Computed values

the gas-phase dissociative electron attachment e⁻ + SbHF → SbF + H⁻ by B2GP-PLYP-D3(BJ)//ωB97X-D3(BJ) (remark: not checked against measurements) → thermochemical threshold energy at 0 K 1.96 eV
electron-impact cracking of SiCl$_2$(OH$_2$) gas to SiCl(OH$_2$)⁺ + Cl + 2e⁻ by B2GP-PLYP-D3(BJ)//ωB97X-D3(BJ) (remark: not checked against measurements) → thermochemical threshold energy at 0 K 10.60 eV
electron-induced heterolytic cleavage MoCl(CO)3 → Mo(CO)3⁺ + Cl⁻ in the gas phase by ωB97M-V//ωB97X-D3(BJ) (remark: not checked against measurements) → thermochemical threshold energy at 0 K 7.90 eV
the gas-phase dissociative ionization e⁻ + WHF → WF⁺ + H + 2 e⁻ by PBE0-D3(BJ)//ωB97X-D3(BJ) (remark: not checked against measurements) → thermochemical threshold energy at 0 K 11.07 eV
gas-phase dissociative ionization e⁻ + SiH2Me → SiH2 + CH3⁺ + 2 e⁻ by PBE0-D3(BJ)//ωB97X-D3(BJ) (remark: not checked against measurements) → thermochemical threshold energy at 0 K 12.92 eV
electron-impact cracking of CoCl(CO) gas to Co(CO)⁺ + Cl + 2e⁻ by ωB97M-V//ωB97X-D3(BJ) (remark: not checked against measurements) → thermochemical threshold energy at 0 K 11.34 eV
gas-phase dissociative ionization e⁻ + SnH2(iPr) → SnH(iPr)⁺ + H + 2 e⁻ by ωB97M-V//ωB97X-D3(BJ) (remark: not checked against measurements) → thermochemical threshold energy at 0 K 9.63 eV
gas-phase dissociative electron attachment e⁻ + SiMe3(NEtMe) → SiMe2(NEtMe) + CH3⁻ by ωB97M-V//ωB97X-D3(BJ) (remark: not checked against measurements) → thermochemical threshold energy at 0 K 3.89 eV
gas-phase ion-pair formation e⁻ + Ti(OiPr)3 → Ti(OiPr)2⁺ + OiPr⁻ + e⁻ by r²SCAN-D4//ωB97X-D3(BJ) (remark: not checked against measurements) → thermochemical threshold energy at 0 K 9.05 eV
the gas-phase dissociative ionization e⁻ + GeMe(NMe2) → GeMe⁺ + NMe2 + 2 e⁻ by CCSD(T)//ωB97X-D3(BJ) (remark: not checked against measurements) → thermochemical threshold energy at 0 K 10.40 eV
gas-phase dissociative ionization e⁻ + TiEtCl3 → TiEtCl2 + Cl⁺ + 2 e⁻ by CCSD(T)//ωB97X-D3(BJ) (remark: not checked against measurements; some of this molecule's thresholds have a large triples correction) → thermochemical threshold energy at 0 K 17.26 eV
gas-phase dissociative electron attachment e⁻ + SnHEt2 → SnEt2⁻ + H by ωB97M-V//ωB97X-D3(BJ) (remark: not checked against measurements) → thermochemical threshold energy at 0 K 1.20 eV
gas-phase dissociative electron attachment e⁻ + ZnCl2(SMe2) → ZnCl2⁻ + Me2S by B2GP-PLYP-D3(BJ)//ωB97X-D3(BJ) (remark: not checked against measurements) → thermochemical threshold energy at 0 K -0.28 eV
the gas-phase dissociative electron attachment e⁻ + GaCl2Br → GaCl2⁻ + Br by B2GP-PLYP-D3(BJ)//ωB97X-D3(BJ) (remark: not checked against measurements) → thermochemical threshold energy at 0 K 0.52 eV
gas-phase dissociative ionization e⁻ + iPrNH2 → iPr + NH2⁺ + 2 e⁻, parent molecule: isopropylamine by PBE0-D3(BJ)//ωB97X-D3(BJ) → thermochemical threshold energy at 0 K 14.54 eV
gas-phase dissociative ionization e⁻ + SeH(OtBu) → Se(OtBu)⁺ + H + 2 e⁻ by B2GP-PLYP-D3(BJ)//ωB97X-D3(BJ) (remark: not checked against measurements) → thermochemical threshold energy at 0 K 10.94 eV
the gas-phase ion-pair formation e⁻ + Ir(iPr-amd)(CO) → Ir(CO)⁻ + iPr-amd⁺ (rearranged) + e⁻, iPr-amd: N,N'-diisopropylacetamidinato by r²SCAN-D4//ωB97X-D3(BJ) (remark: not checked against measurements) → thermochemical threshold energy at 0 K 8.06 eV
dissociative electron attachment to gas-phase FeI$_3$ yielding I⁻ and FeI$_2$ by CCSD(T)//ωB97X-D3(BJ) (remark: not checked against measurements; some of this molecule's thresholds have a large triples correction) → thermochemical threshold energy at 0 K -1.60 eV
gas-phase dissociative electron attachment e⁻ + BCl2(NEt2) → BCl(NEt2) + Cl⁻ by B2GP-PLYP-D3(BJ)//ωB97X-D3(BJ) (remark: not checked against measurements) → thermochemical threshold energy at 0 K 1.60 eV
gas-phase dissociative electron attachment e⁻ + Si(CH2Ph)(OMe)3 → Si(OMe)3⁻ + CH2Ph by PBE0-D3(BJ)//ωB97X-D3(BJ) (remark: not checked against measurements) → thermochemical threshold energy at 0 K 2.16 eV
the gas-phase dissociative ionization e⁻ + SrI2 → SrI + I⁺ + 2 e⁻ by ωB97M-V//ωB97X-D3(BJ) (remark: not checked against measurements) → thermochemical threshold energy at 0 K 14.01 eV
gas-phase dissociative electron attachment e⁻ + PH2(NEt2) → PH2⁻ + NEt2 by ωB97M-V//ωB97X-D3(BJ) (remark: not checked against measurements) → thermochemical threshold energy at 0 K 1.54 eV
gas-phase dissociative ionization e⁻ + InEtCl → InEt⁺ + Cl + 2 e⁻ by B2GP-PLYP-D3(BJ)//ωB97X-D3(BJ) (remark: not checked against measurements) → thermochemical threshold energy at 0 K 9.72 eV
gas-phase dissociative electron attachment e⁻ + MoCp2Br2 → MoCp2Br⁻ + Br by r²SCAN-D4//ωB97X-D3(BJ) (remark: not checked against measurements) → thermochemical threshold energy at 0 K 1.31 eV